Simulation summary

According to rev-vdW-DF2, CsSnBrI2 perovskite in P4/mmm, tetragonal (-1.5% biaxial strain in the (001) plane) has a V/N of 45.2 Å³/atom.